Relaxed structures from a DFT study of Cd on Ru's site at the coherent twin boundary on (111) in Ru (Fm-3m)

They can include metastable forms and reference structures, such as a clean host or a free molecule. Learned potentials proposed many of the starting structures, and made any amorphous part.

A guest at one site (CdRu191), relaxed in r2SCAN:
192
Lattice="8.0305 -4.6364 0 0 9.2729 0 0 0 34.8831" pbc="T T T"
Ru 4.015 -2.318 0.041
Ru 6.649 -2.244 0.041
Cd 0 0 0.041
Ru 2.762 0 0.041
Ru 5.354 0 0.041
Ru 6.649 2.244 0.041
Ru 4.015 2.318 0.041
Ru 1.381 2.392 0.041
Ru 0 4.636 0.041
Ru 2.677 4.636 0.041
Ru 5.268 4.636 0.041
Ru 1.381 6.881 0.041
Ru 5.375 -3.103 2.217
Ru 4.007 -0.779 2.243
Ru 6.702 -0.777 2.243
Ru 2.655 1.533 2.217
Ru 5.353 1.556 2.243
Ru 1.329 3.859 2.243
Ru 4.024 3.858 2.243
Ru 0 6.207 2.217
Ru 2.678 6.192 2.243
Ru 1.385 -0.8 2.311
Ru 0 1.6 2.311
Ru 6.645 3.837 2.311
Ru 6.696 -3.866 4.411
Ru 2.679 -1.547 4.395
Ru 5.352 -1.54 4.415
Ru 1.335 0.771 4.411
Ru 4.021 0.771 4.415
Ru 6.688 0.768 4.415
Ru 0 3.094 4.395
Ru 2.679 3.097 4.415
Ru 5.351 3.09 4.395
Ru 1.343 5.405 4.415
Ru 4.009 5.408 4.415
Ru 0 7.732 4.411
Ru 4.026 -2.325 6.642
Ru 6.689 -2.318 6.641
Ru 0 0 6.636
Ru 2.679 0.003 6.641
Ru 5.354 0 6.619
Ru 1.342 2.318 6.641
Ru 4.004 2.312 6.642
Ru 6.694 2.315 6.641
Ru 0 4.649 6.642
Ru 2.677 4.636 6.619
Ru 5.352 4.639 6.641
Ru 1.337 6.952 6.641
Ru 5.354 -3.091 8.771
Ru 1.338 -0.773 8.772
Ru 4.016 -0.773 8.771
Ru 6.692 -0.772 8.771
Ru 0 1.545 8.772
Ru 2.677 1.545 8.771
Ru 5.353 1.545 8.771
Ru 1.339 3.865 8.771
Ru 4.014 3.864 8.771
Ru 6.692 3.864 8.772
Ru 0 6.182 8.771
Ru 2.677 6.181 8.771
Ru 4.013 -2.317 10.907
Ru 6.693 -2.317 10.907
Ru 0 0 10.908
Ru 2.678 -0.002 10.907
Ru 5.354 0 10.903
Ru 1.337 2.32 10.907
Ru 4.018 2.32 10.907
Ru 6.69 2.319 10.907
Ru 0 4.634 10.907
Ru 2.677 4.636 10.903
Ru 5.353 4.635 10.907
Ru 1.34 6.955 10.907
Ru 6.691 -3.863 13.13
Ru 2.677 -1.545 13.129
Ru 5.353 -1.546 13.13
Ru 1.339 0.773 13.13
Ru 4.015 0.774 13.13
Ru 6.693 0.773 13.13
Ru 0 3.091 13.129
Ru 2.677 3.09 13.13
Ru 5.354 3.091 13.129
Ru 1.337 5.409 13.13
Ru 4.016 5.41 13.13
Ru 0 7.726 13.13
Ru 5.354 -3.091 15.293
Ru 1.338 -0.772 15.294
Ru 4.016 -0.773 15.294
Ru 6.692 -0.773 15.294
Ru 0 1.545 15.294
Ru 2.677 1.546 15.293
Ru 5.354 1.545 15.294
Ru 1.339 3.864 15.294
Ru 4.015 3.864 15.294
Ru 6.693 3.864 15.294
Ru 0 6.182 15.293
Ru 2.677 6.182 15.294
Ru 4.015 -2.318 17.482
Ru 6.692 -2.318 17.482
Ru 0 0 17.482
Ru 2.677 0 17.482
Ru 5.354 0 17.482
Ru 1.338 2.318 17.482
Ru 4.015 2.318 17.482
Ru 6.692 2.318 17.482
Ru 0 4.636 17.482
Ru 2.677 4.636 17.482
Ru 5.354 4.636 17.482
Ru 1.338 6.955 17.482
Ru 6.693 -3.864 19.67
Ru 2.677 -1.546 19.672
Ru 5.354 -1.545 19.671
Ru 1.338 0.772 19.67
Ru 4.016 0.773 19.671
Ru 6.692 0.773 19.671
Ru 0 3.091 19.672
Ru 2.677 3.091 19.671
Ru 5.354 3.091 19.672
Ru 1.339 5.409 19.671
Ru 4.015 5.409 19.671
Ru 0 7.728 19.67
Ru 5.354 -3.091 21.835
Ru 1.339 -0.773 21.834
Ru 4.015 -0.774 21.834
Ru 6.693 -0.773 21.834
Ru 0 1.546 21.834
Ru 2.677 1.545 21.835
Ru 5.353 1.546 21.834
Ru 1.337 3.864 21.834
Ru 4.016 3.863 21.834
Ru 6.691 3.863 21.834
Ru 0 6.182 21.835
Ru 2.677 6.183 21.834
Ru 4.018 -2.32 24.058
Ru 6.69 -2.319 24.058
Ru 0 0 24.057
Ru 2.678 0.002 24.058
Ru 5.354 0 24.062
Ru 1.34 2.318 24.058
Ru 4.013 2.317 24.058
Ru 6.693 2.317 24.058
Ru 0 4.639 24.058
Ru 2.677 4.636 24.062
Ru 5.353 4.638 24.058
Ru 1.337 6.953 24.058
Ru 6.692 -3.864 26.192
Ru 2.677 -1.545 26.194
Ru 5.353 -1.545 26.193
Ru 1.338 0.773 26.192
Ru 4.016 0.773 26.193
Ru 6.692 0.772 26.193
Ru 0 3.091 26.194
Ru 2.677 3.092 26.193
Ru 5.354 3.091 26.194
Ru 1.339 5.408 26.193
Ru 4.014 5.409 26.193
Ru 0 7.728 26.192
Ru 4.004 -2.312 28.323
Ru 6.694 -2.315 28.324
Ru 0 0 28.328
Ru 2.679 -0.003 28.324
Ru 5.354 0 28.345
Ru 1.337 2.321 28.324
Ru 4.026 2.325 28.323
Ru 6.689 2.318 28.324
Ru 0 4.624 28.323
Ru 2.677 4.636 28.345
Ru 5.352 4.634 28.324
Ru 1.342 6.954 28.324
Ru 5.351 -3.09 30.57
Ru 1.335 -0.771 30.554
Ru 4.021 -0.771 30.55
Ru 6.688 -0.768 30.55
Ru 0 1.541 30.554
Ru 2.679 1.547 30.57
Ru 5.352 1.54 30.55
Ru 1.343 3.868 30.55
Ru 4.009 3.865 30.55
Ru 6.696 3.866 30.554
Ru 0 6.179 30.57
Ru 2.679 6.176 30.55
Ru 6.645 -3.837 32.654
Ru 5.353 -1.556 32.722
Ru 2.655 -1.533 32.747
Ru 1.385 0.8 32.654
Ru 4.007 0.779 32.722
Ru 6.702 0.777 32.722
Ru 0 3.066 32.747
Ru 2.678 3.081 32.722
Ru 5.375 3.103 32.747
Ru 1.329 5.413 32.722
Ru 4.024 5.415 32.722
Ru 0 7.673 32.654
